Computed values

Within WC, a (10-10)-oriented Al6RuSi2 surface (#189) (5.8 Å film) is found to have a density of states within about 0.2 eV of the Fermi energy of 0.301 states/eV per atom.

Within DFT (LDA), a (110)-oriented YB6 surface (#221) (8.6 Å film) is found to have a density of states within about 0.2 eV of the Fermi energy of 0.276 states/eV per atom.

A (010) thin film of CdTlSb (about 10 Å thick, with Hg for the outermost Tl) was studied in DFT (PBEsol), where its density of states within about 0.2 eV of the Fermi energy equals 0.431 states/eV per atom.

BiNi (#63) was studied in r2SCAN+rVV10, where its density of states within about 0.2 eV of the Fermi energy equals 0.577 states/eV per atom and its Fermi-surface average of vF equals 5.744 10⁵ m/s.

Within r2SCAN+SOC, a (100)-oriented Ga3IrCa surface (#107) (8.4 Å film) is found to have a density of states within about 0.2 eV of the Fermi energy of 0.488 states/eV per atom.

Within rev-vdW-DF2, a (010)-oriented WAs2 surface (#36) (17.6 Å film) is found to have a density of states within about 0.2 eV of the Fermi energy of 0.366 states/eV per atom.

Within DFT (r2SCAN), a (100)-oriented AgW5 surface (#65) (9.1 Å film) is found to have a density of states within about 0.2 eV of the Fermi energy of 0.930 states/eV per atom.

Pd3MgP (#11) was studied in vdW-DF-C09, where its density of states within about 0.2 eV of the Fermi energy equals 0.417 states/eV per atom.